Calculated properties

formula & space group & system & theory & remark & result \\
\hline
alpha-germanium(II) selenide & Pnma & Nb substitutional on Ge (NbGe), 12.5% Nb-doped & r2SCAN+rVV10 & doubtful: the moment doesn't fit the electron count, so bands are partly filled on this k-mesh & net spin moment of the cell 0.759 μB; largest spin moment on one atom 0.551 μB \\
Ti$_3$Mn$_8$Al & P3m1 & Hf substitutional on Ti (HfTi) (next to 3 Al, 12 Mn and 1 Ti), sublattice concentration 1/9 & PET-OMAD-S (machine-learned potential) & - & substitution energy 0.22 eV \\
ZrMoSi & Pnma & (001) surface plane, d$_{slab}$ = 4.1 Å & DFT (r2SCAN) & - & surface energy 2.56 J/m² \\
ScIrSn & P$\bar{6}$2m & (10$\bar{1}$0) surface plane, d$_{slab}$ = 13.0 Å & DFT (r2SCAN) & - & work function 4.11 eV \\
TiTaMo$_2$ & Cmcm & (001) surface plane, d$_{slab}$ = 6.7 Å & SevenNet-0 (machine-learned potential) & - & surface energy 2.57 J/m² \\
Ti$_3$CrN$_4$ & Pmmm & - & hybrid DFT (HSE06) & - & density of states within about 0.4 eV of the Fermi level 0.261 states/eV per atom; spin polarisation near the Fermi level -4.85 %; largest spin moment on one atom 2.465 μB \\
Fe$_2$Co & P$\bar{6}$m2 & - & HISS & - & density of states within about 0.4 eV of the Fermi level 0.515 states/eV per atom \\
Sr$_3$Ga$_3$N$_5$ & P$\bar{1}$ & O substitutional on N (ON) (site 2 of 5), sublattice concentration 1/20 & BEEF-vdW & - & calculated widest gap near the Fermi level 1.422 eV; calculated gap between filled and empty levels 0.000 eV \\
YAg2In & Fm-3m & (110) surface, 9.7 Å film & DFT-PBEsol & - & density of states within about 0.2 eV of the Fermi level 0.586 states/eV per atom \\
Pb$_3$SnSSe$_3$ & Amm2 & neutral S on the Sn site (SSn), 32-atom host supercell, chemical potentials taken from the elemental phases & optB86b-vdW & doubtful: it includes the strain energy of another functional's geometry & defect formation energy 2.20 eV \\
Au5SnAs2 & Immm & - & PET-MAD-S 1.6 (machine-learned potential) & - & volume 20.0 Å³ per atom \\
YRuAl11 & P-1 & neutral N interstitial, 26-atom cell, from the pure elements & DFT (r2SCAN) & - & defect formation energy -1.96 eV \\
PdAl & P2$_1$3 & Zn substitutional on Pd (ZnPd), sublattice concentration 1/16 & vdW-DF-cx & doubtful: it includes the strain energy of another functional's geometry & substitution energy 1.26 eV \\
Pt2SSe3 & - & neutral Pt vacancy (next to 2 S and 4 Se) in a sheet, 24-atom cell & MS2 & - & electron affinity 4.89 eV \\
Co$_7$Ga & Fm$\bar{3}$m & neutral vacancy on the Co sublattice (VCo) (next to 10 Co and 2 Ga), 32-atom host supercell, Ga-rich regime & DFT-PBEsol & - & defect formation energy 1.50 eV \\
KCuFCl$_2$ & I4/mcm & - & SevenNet-l3i5 (machine-learned potential) & without LO-TO splitting & top optical phonon 368 cm⁻¹ \\
InGa$_4$Al$_3$As$_8$ & Pm & Fe substitutional on Ga (FeGa) (site 4 of 4), sublattice concentration 1/16 & MACE-MPA-0 (machine-learned potential) & - & substitution energy 1.58 eV \\
Mg$_2$CdZnO$_4$ & Cmmm & - & hybrid DFT (HSE06) & - & calculated band gap 2.39 eV \\
SnGe3Si6 & R3m & P substituting for Si (site 6 of 6), 1 in 42 & DFT-PBEsol & doubtful & substitution energy 0.29 eV \\
Ni$_2$AuCuSn$_4$ & P$\bar{3}$m1 & (10$\bar{1}$0) surface plane, d$_{slab}$ = 3.5 Å & GAM & - & work function 4.18 eV \\
AgNCO & Cmcm & neutral native Ag interstitial (Ag$_{\mathrm{i}}$), periodic cell with 32 atoms & r2SCAN+D3(BJ) & - & largest shift of a host atom 1.477 Å \\
β-silver gallate & - & (100) surface plane, d$_{slab}$ = 8.2 Å & DFT-PBEsol & - & surface energy 0.84 J/m² \\
Ag3InAl2Se6 & I-4 & - & DFT (LDA) & doubtful: it includes the strain energy of another functional's geometry & energy of formation -0.50 eV per atom \\
Cs$_4$KH$_5$ & R$\bar{3}$m & (11$\bar{2}$0) surface plane, d$_{slab}$ = 8.6 Å & N12-SX & - & calculated band gap 2.60 eV \\
LaPd$_2$Sn$_2$ & C2/m & (100) surface plane, d$_{slab}$ = 8.4 Å & vdW-DF-C09 & - & work function 3.88 eV \\
LaAuAs & P6$_3$/mmc & - & hybrid DFT (HSE06) & - & density of states within about 0.4 eV of the Fermi level 0.531 states/eV per atom \\
BaSnS$_3$ & Pnma & (001) surface plane, d$_{slab}$ = 7.3 Å & MS0 & - & ionization potential 4.83 eV \\
AuAg5Te8 & I-4 & neutral Ag vacancy (next to 4 Te), 28-atom cell, from the pure elements & hybrid DFT (HSE06) & doubtful: it includes the strain energy of another functional's geometry & defect formation energy 0.88 eV \\
Pd7Au3 & C2/m & (110) surface, 7.6 Å film & MACE-MPA-0 (machine-learned potential) & - & surface energy 1.44 J/m² \\
HfAu$_5$ & C2/m & - & PET-OMAD-S (machine-learned potential) & - & energy of formation -0.32 eV per atom \\
YAu3Ga2 & C2/m & (001) surface, 12.7 Å film & DFT (r2SCAN) & - & density of states within about 0.2 eV of the Fermi level 0.433 states/eV per atom \\
Hf$_6$NiSe$_2$ & P$\bar{6}$2m & (10$\bar{1}$0) surface plane, d$_{slab}$ = 12.7 Å & DFT-PBEsol & - & density of states within about 0.2 eV of the Fermi level 0.881 states/eV per atom \\